[DFT-HSE06] Zr15C10N2O3 [Cm], dopants close together: D(E) averaged from about 0.4 eV below to about 0.4 eV above E_F = 0.234 states/eV per atom
[DFT (LDA)] LaMn2Al2C [P4/mmm]: D(E) averaged from about 0.4 eV below to about 0.4 eV above E_F = 0.654 states/eV per atom, degree of spin polarisation around E_F = -13.94 %, largest on-site spin moment = 1.043 μ_B
[DFT-HSE06] TaIr8Al27 [C2/m], middle pair: D(E) averaged from about 0.4 eV below to about 0.4 eV above E_F = 0.147 states/eV per atom
[DFT-PBEsol] SrZn3Ga2 [P6/mmm], neutral Zn-on-Ga antisite, 36-atom cell: D(E) averaged from about 0.4 eV below to about 0.4 eV above E_F = 0.334 states/eV per atom
[rVV10] TiSn3SAsSe6 [Cm], dopants close together: D(E) averaged from about 0.4 eV below to about 0.4 eV above E_F = 0.305 states/eV per atom
[DFT-r2SCAN] Ba2Pd4GaSb3 [P-4m2], neutral Ga on the Pd site (site 2 of 3), 30-site supercell: D(E) averaged from about 0.4 eV below to about 0.4 eV above E_F = 0.461 states/eV per atom
[DFT-HSE06] Zr3Se [I-4]: D(E) averaged from about 0.4 eV below to about 0.4 eV above E_F = 0.581 states/eV per atom
[DFT-PBEsol] ZrTa3Nb4 [P4/mmm]: D(E) averaged from about 0.4 eV below to about 0.4 eV above E_F = 1.463 states/eV per atom
[DFT-r2SCAN] Ge4Bi3InTe10 [Pm]: D(E) averaged from about 0.4 eV below to about 0.4 eV above E_F = 0.203 states/eV per atom
[rVV10] 4Hb-TaSe2, Y incorporated on the Ta sublattice (site 2 of 2), sublattice concentration 1/12: D(E) averaged from about 0.4 eV below to about 0.4 eV above E_F = 0.557 states/eV per atom
[DFT-PBEsol] Mo2GaC MAX phase, Nb incorporated on the Mo sublattice, sublattice concentration 1/16: D(E) averaged from about 0.4 eV below to about 0.4 eV above E_F = 0.578 states/eV per atom
[vdW-DF2] La3Ir4P4 [Immm]: D(E) averaged from about 0.4 eV below to about 0.4 eV above E_F = 0.406 states/eV per atom
[DFT-r2SCAN] Fe5Sn [P-3m1]: D(E) averaged from about 0.4 eV below to about 0.4 eV above E_F = 0.528 states/eV per atom, degree of spin polarisation around E_F = -33.92 %, largest on-site spin moment = 2.720 μ_B
[DFT-r2SCAN] BaCo2B2 [I4/mmm], neutral interstitial C atom, 25-site supercell: D(E) averaged from about 0.4 eV below to about 0.4 eV above E_F = 0.433 states/eV per atom
[DFT-HSE06] Ti5O [C2/c], neutral Ti vacancy (site 2 of 3), 36-atom cell: D(E) averaged from about 0.4 eV below to about 0.4 eV above E_F = 0.499 states/eV per atom
[r²SCAN+rVV10] Ti3AlC2 [P63/mmc]: D(E) averaged from about 0.4 eV below to about 0.4 eV above E_F = 0.296 states/eV per atom
[MS0] Mn2Au3Al [P4mm]: D(E) averaged from about 0.4 eV below to about 0.4 eV above E_F = 0.298 states/eV per atom, degree of spin polarisation around E_F = -4.39 %, largest on-site spin moment = 4.188 μ_B
[DFT-r2SCAN] Ti2Mo5 [R-3m], V substituting for Mo (site 2 of 3), 1 in 20: D(E) averaged from about 0.4 eV below to about 0.4 eV above E_F = 0.823 states/eV per atom
[DFT-PBEsol] MgZn2-type Na2Ba, W incorporated on the Na sublattice (site 1 of 2), sublattice concentration 1/24: D(E) averaged from about 0.4 eV below to about 0.4 eV above E_F = 0.917 states/eV per atom
[DFT-PBEsol] hP12-WB2 [P63/mmc], Pd substituting for W, 6.25% Pd: D(E) averaged from about 0.4 eV below to about 0.4 eV above E_F = 0.269 states/eV per atom
[r²SCAN+SOC] Hf2V2C3N [Pmmm], neutral H interstitial, 32-atom cell: D(E) averaged from about 0.4 eV below to about 0.4 eV above E_F = 0.466 states/eV per atom
[HISS] NbWSe3Te [P3m1], neutral Te vacancy (site 2 of 2), 48-site supercell (remark: doubtful: the cells may differ in a second way, such as a distortion that only some of them made, so their differences needn't come from the stated change): D(E) averaged from about 0.4 eV below to about 0.4 eV above E_F = 0.317 states/eV per atom
[rVV10] CeOsSi3 [I4mm], neutral Ce vacancy, 25-atom cell: D(E) averaged from about 0.4 eV below to about 0.4 eV above E_F = 1.291 states/eV per atom
[DFT-HSE06] Ti4Cu3Al [P4mm], neutral Ti vacancy (site 3 of 4), 32-site supercell: D(E) averaged from about 0.4 eV below to about 0.4 eV above E_F = 0.441 states/eV per atom